| Compound | Symmetry | System | Functional | Result |
|---|---|---|---|---|
| CBr$_3$F | Pnma | pressurized to 3 GPa | rVV10 | calculated E$_g$ 2.89 eV |
| BaGeAs2O8 | C2/m | - | PBEsol | bulk modulus K 65 GPa |
| CsKPH5 | Cm | - | SCAN | calculated lowest direct bandgap 2.985 eV |
| C$_{16}$H$_8$Te$_3$ | P2$_1$2$_1$2$_1$ | - | rVV10 | mean atomic volume 13.3 Å^3/atom |